{"formula": "trigonal KTlMo2O8", "sg": "P-3m1", "xc": "r2SCAN", "Bader partial charge averaged over K sites [e]": 0.90, "Bader partial charge averaged over Tl sites [e]": 1.87, "Bader partial charge averaged over Mo sites [e]": 2.73, "Bader partial charge averaged over O sites [e]": -1.03}
{"formula": "monoclinic Cu3Zn4Al", "sg": "C2/m", "xc": "r2SCAN", "Bader partial charge averaged over Cu sites [e]": -0.55, "Bader partial charge averaged over Zn sites [e]": 0.07, "Bader partial charge averaged over Al sites [e]": 1.39}
{"formula": "hexagonal La3RhAg2In3", "sg": "P-62m", "xc": "r2SCAN", "Bader partial charge averaged over La sites [e]": 1.38, "Bader partial charge averaged over Rh sites [e]": -1.21, "Bader partial charge averaged over Ag sites [e]": -1.08, "Bader partial charge averaged over In sites [e]": -0.25}
{"formula": "orthorhombic Pb2AcAgS4", "sg": "Cmcm", "xc": "r2SCAN+rVV10", "Bader partial charge averaged over Ag sites [e]": 0.33, "Bader partial charge averaged over Pb sites [e]": 1.07, "Bader partial charge averaged over Ac sites [e]": 2.08, "Bader partial charge averaged over S sites [e]": -1.14}
{"formula": "monoclinic CsTl2MoCl6", "sg": "P21/c", "xc": "r2SCAN+U+rVV10", "Bader partial charge averaged over Cs sites [e]": 0.87, "Bader partial charge averaged over Tl sites [e]": 0.74, "Bader partial charge averaged over Mo sites [e]": 1.76, "Bader partial charge averaged over Cl sites [e]": -0.69}
{"formula": "monoclinic CsTlSn2Cl6", "sg": "C2/c", "xc": "r2SCAN+rVV10", "Bader partial charge averaged over Cs sites [e]": 0.88, "Bader partial charge averaged over Tl sites [e]": 0.74, "Bader partial charge averaged over Sn sites [e]": 1.27, "Bader partial charge averaged over Cl sites [e]": -0.69}
{"formula": "monoclinic Tl3TiCl7", "sg": "Cm", "xc": "r2SCAN+rVV10", "Bader partial charge averaged over Tl sites [e]": 0.77, "Bader partial charge averaged over Ti sites [e]": 2.10, "Bader partial charge averaged over Cl sites [e]": -0.63}
{"formula": "tetragonal MnCu3Au12", "sg": "P4/mmm", "xc": "r2SCAN", "Bader partial charge averaged over Mn sites [e]": 1.09, "Bader partial charge averaged over Cu sites [e]": 0.42, "Bader partial charge averaged over Au sites [e]": -0.19}
{"formula": "orthorhombic Ce4O3Cl4", "sg": "Pmm2", "xc": "r2SCAN+U", "Bader partial charge averaged over Ce sites [e]": 1.85, "Bader partial charge averaged over O sites [e]": -1.34, "Bader partial charge averaged over Cl sites [e]": -0.80}
{"formula": "monoclinic Tl3AcNp2Te6", "sg": "C2/m", "xc": "r2SCAN+rVV10", "Bader partial charge averaged over Tl sites [e]": 0.49, "Bader partial charge averaged over Ac sites [e]": 1.88, "Bader partial charge averaged over Np sites [e]": 1.65, "Bader partial charge averaged over Te sites [e]": -1.11}
{"formula": "Sr3Ga2Si3", "sg": "Cmcm", "xc": "r2SCAN", "Bader partial charge averaged over Sr sites [e]": 1.32, "Bader partial charge averaged over Ga sites [e]": -0.58, "Bader partial charge averaged over Si sites [e]": -0.94}
{"formula": "tetragonal CaYAuIn", "sg": "P4mm", "xc": "r2SCAN", "Bader partial charge averaged over Ca sites [e]": 1.35, "Bader partial charge averaged over Y sites [e]": 1.62, "Bader partial charge averaged over Au sites [e]": -1.69, "Bader partial charge averaged over In sites [e]": -1.29}
{"formula": "Sc2Co3Ni", "sg": "R-3m", "xc": "r2SCAN", "Bader partial charge averaged over Sc sites [e]": 1.48, "Bader partial charge averaged over Co sites [e]": -0.69, "Bader partial charge averaged over Ni sites [e]": -0.90}
{"formula": "monoclinic LaYCo2Si4", "sg": "Pm", "xc": "r2SCAN", "Bader partial charge averaged over La sites [e]": 1.41, "Bader partial charge averaged over Y sites [e]": 1.68, "Bader partial charge averaged over Co sites [e]": -0.70, "Bader partial charge averaged over Si sites [e]": -0.42}
{"formula": "orthorhombic YZrGa3", "sg": "Cmcm", "xc": "r2SCAN", "Bader partial charge averaged over Y sites [e]": 1.64, "Bader partial charge averaged over Zr sites [e]": 1.36, "Bader partial charge averaged over Ga sites [e]": -1.00}
{"formula": "monoclinic Mn6OF11", "sg": "C2", "xc": "r2SCAN+U", "Bader partial charge averaged over Mn sites [e]": 1.71, "Bader partial charge averaged over O sites [e]": -1.20, "Bader partial charge averaged over F sites [e]": -0.82}
{"formula": "Cs2URu3O12", "sg": "R-3m", "xc": "r2SCAN", "Bader partial charge averaged over Cs sites [e]": 0.92, "Bader partial charge averaged over U sites [e]": 3.00, "Bader partial charge averaged over Ru sites [e]": 2.23, "Bader partial charge averaged over O sites [e]": -0.96}
{"formula": "orthorhombic BaMgMnTe3", "sg": "Cmcm", "xc": "r2SCAN+rVV10", "Bader partial charge averaged over Ba sites [e]": 1.41, "Bader partial charge averaged over Mg sites [e]": 1.65, "Bader partial charge averaged over Mn sites [e]": 0.89, "Bader partial charge averaged over Te sites [e]": -1.32}
{"formula": "monoclinic W2Ru3Ir3", "sg": "Pm", "xc": "r2SCAN", "Bader partial charge averaged over W sites [e]": 1.15, "Bader partial charge averaged over Ru sites [e]": -0.11, "Bader partial charge averaged over Ir sites [e]": -0.66}
{"formula": "orthorhombic Sc6BiP4", "sg": "Cmcm", "xc": "r2SCAN", "Bader partial charge averaged over Sc sites [e]": 1.54, "Bader partial charge averaged over Bi sites [e]": -1.71, "Bader partial charge averaged over P sites [e]": -1.89}
{"formula": "rhombohedral ThNi2Zn", "sg": "R-3m", "xc": "r2SCAN", "Bader partial charge averaged over Th sites [e]": 1.57, "Bader partial charge averaged over Ni sites [e]": -0.75, "Bader partial charge averaged over Zn sites [e]": -0.07}
{"formula": "Sr2PdAl3", "sg": "R-3m", "xc": "r2SCAN", "Bader partial charge averaged over Sr sites [e]": 1.24, "Bader partial charge averaged over Pd sites [e]": -1.50, "Bader partial charge averaged over Al sites [e]": -0.33}
{"formula": "BaSnSb2", "sg": "I4/mcm", "xc": "r2SCAN+rVV10", "Bader partial charge averaged over Ba sites [e]": 1.28, "Bader partial charge averaged over Sn sites [e]": 0.32, "Bader partial charge averaged over Sb sites [e]": -0.80}
{"formula": "CoFeTa4O12", "sg": "Cmmm", "xc": "r2SCAN+U", "Bader partial charge averaged over Co sites [e]": 1.47, "Bader partial charge averaged over Fe sites [e]": 1.54, "Bader partial charge averaged over Ta sites [e]": 3.06, "Bader partial charge averaged over O sites [e]": -1.27}
{"formula": "tetragonal NiPdAl", "sg": "P4/nmm", "xc": "r2SCAN", "Bader partial charge averaged over Ni sites [e]": -0.86, "Bader partial charge averaged over Pd sites [e]": -1.06, "Bader partial charge averaged over Al sites [e]": 1.92}
{"formula": "cubic Sc3CSb", "sg": "Pm-3m", "xc": "r2SCAN", "Bader partial charge averaged over Sc sites [e]": 1.49, "Bader partial charge averaged over C sites [e]": -2.38, "Bader partial charge averaged over Sb sites [e]": -2.10}
{"formula": "orthorhombic Rb2TlCo2F7", "sg": "Imm2", "xc": "r2SCAN+U", "Bader partial charge averaged over Rb sites [e]": 0.90, "Bader partial charge averaged over Tl sites [e]": 0.89, "Bader partial charge averaged over Co sites [e]": 1.54, "Bader partial charge averaged over F sites [e]": -0.82}
{"formula": "tetragonal Y4RhIr3", "sg": "P4/mmm", "xc": "r2SCAN", "Bader partial charge averaged over Y sites [e]": 1.68, "Bader partial charge averaged over Rh sites [e]": -1.36, "Bader partial charge averaged over Ir sites [e]": -1.78}
{"formula": "tetragonal NiRhSn4", "sg": "I4/mcm", "xc": "r2SCAN", "Bader partial charge averaged over Ni sites [e]": -0.22, "Bader partial charge averaged over Rh sites [e]": -0.87, "Bader partial charge averaged over Sn sites [e]": 0.27}
{"formula": "Ca6In2O", "sg": "Fm-3m", "xc": "r2SCAN", "Bader partial charge averaged over Ca sites [e]": 1.25, "Bader partial charge averaged over In sites [e]": -2.67, "Bader partial charge averaged over O sites [e]": -1.58}
{"formula": "Rb4Pa3US12", "sg": "Im-3m", "xc": "r2SCAN+rVV10", "Bader partial charge averaged over Rb sites [e]": 0.85, "Bader partial charge averaged over Pa sites [e]": 2.34, "Bader partial charge averaged over U sites [e]": 2.19, "Bader partial charge averaged over S sites [e]": -1.05}
{"formula": "NiPd2Cu", "sg": "P4/mmm", "xc": "r2SCAN", "Bader partial charge averaged over Ni sites [e]": 0.32, "Bader partial charge averaged over Pd sites [e]": -0.27, "Bader partial charge averaged over Cu sites [e]": 0.23}